CoSi2 (Fm-3m), free-standing 2.97 nm thick (111) film, 29 atomic layers, both faces Si-terminated and cut 1.53 Å above the next Si layer, 300 K, current along [10-1], by projection on atomic spheres by DFT-r2SCAN → surface-state fraction GSS/G of the ballistic conductance (states over 75% localised within 5 Å of the surface) 3 %
scandium trialuminide (Al₃Sc) (Pm3̄m, No. 221), suspended (111)-oriented film, 4.01 nm in thickness,, 17 atomic layers, 300 K, current along [10-1], by projection on atomic spheres by DFT-r2SCAN → surface-state fraction GSS/G of the ballistic conductance (states over 75% localised within 5 Å of the surface) 9 %
nickel monoaluminide (NiAl) (Pm3̄m, No. 221), suspended (111)-oriented film, 3.06 nm in thickness,, 37 atomic layers, both faces Al-terminated, 300 K, current along [10-1], by projection on atomic spheres by DFT-r2SCAN → surface-state fraction GSS/G of the ballistic conductance (states over 75% localised within 5 Å of the surface) 0.0 %
ruthenium (Ru) (P6₃/mmc, No. 194), suspended (0001)-oriented film, 2.99 nm in thickness,, 14 atomic layers, 300 K, current along [11-20], by projection on atomic spheres by DFT-r2SCAN → surface-state fraction GSS/G of the ballistic conductance (states over 75% localised within 5 Å of the surface) 9 %
Ir (Fm-3m), free-standing 4 nm thick (111) film, 18 atomic layers, 300 K, current along [10-1], by projection on atomic spheres by DFT-r2SCAN (remark: a lower magnetic state may have been missed) → surface-state fraction GSS/G of the ballistic conductance (states over 75% localised within 5 Å of the surface) 0.0 %
tungsten disilicide (WSi₂) (I4/mmm, No. 139), suspended (101)-oriented film, 2.97 nm in thickness,, 30 atomic layers, both faces Si-terminated and cut 0.99 Å above the next W layer, 300 K, current along [010], by projection on atomic spheres by DFT-r2SCAN → surface-state fraction GSS/G of the ballistic conductance (states over 75% localised within 5 Å of the surface) 53 %
ruthenium aluminide (RuAl) (Pm3̄m, No. 221), suspended (100)-oriented film, 3.13 nm in thickness,, 21 atomic layers, both faces Al-terminated, 300 K, current along [010], by projection on atomic spheres by DFT-r2SCAN → surface-state fraction GSS/G of the ballistic conductance (states over 75% localised within 5 Å of the surface) 0.0 %
cobalt aluminide (CoAl) (Pm3̄m, No. 221), suspended (110)-oriented film, 2.99 nm in thickness,, 15 atomic layers, 300 K, current along [001], by projection on atomic spheres by DFT-PBEsol → surface-state fraction GSS/G of the ballistic conductance (states over 75% localised within 5 Å of the surface) 24 %
gold (Au) (Fm3̄m, No. 225), suspended (100)-oriented film, 3.1 nm in thickness,, 15 atomic layers, 300 K, current along [011], by projection on atomic spheres by DFT-r2SCAN → surface-state fraction GSS/G of the ballistic conductance (states over 75% localised within 5 Å of the surface) 0.0 %
Rh (Fm-3m), free-standing 3.08 nm thick (111) film, 14 atomic layers, 300 K, current along [10-1], by projection on atomic spheres by DFT-r2SCAN (remark: magnetic here, unlike the bulk, perhaps spuriously; functionals differ widely on its moments) → surface-state fraction GSS/G of the ballistic conductance (states over 75% localised within 5 Å of the surface) 4 %
nickel disilicide (NiSi₂) (Fm3̄m, No. 225), suspended (111)-oriented film, 4.97 nm in thickness,, 48 atomic layers, both faces Si-terminated and cut 0.78 Å above the next Ni layer, 300 K, current along [10-1], by projection on atomic spheres by DFT-r2SCAN → surface-state fraction GSS/G of the ballistic conductance (states over 75% localised within 5 Å of the surface) 9 %
Ag (Fm-3m), free-standing 3.05 nm thick (110) film, 21 atomic layers, 300 K, current along [1-10], by projection on atomic spheres by DFT-r2SCAN → surface-state fraction GSS/G of the ballistic conductance (states over 75% localised within 5 Å of the surface) 0.0 %